Simulation summary

formula	system	functional	remark	ΔE$_{seg}$ for the preferred segregation site, vs an interstitial site in bulk NiAl (<0 = bound) [eV]
F in an interstitial site at the commensurate NiAl(110)/3C-SiC(111) interface with Si termination on the SiC side	one impurity atom per 1.16 nm², near-coincidence match of 10:14 surface cells, in-plane rotation 10.9°, misfit accommodated by straining SiC 1.4% and -0.6%	DFT (PBEsol)	not checked against measurements; an idealized interface, with no sites tried inside the SiC	-2.63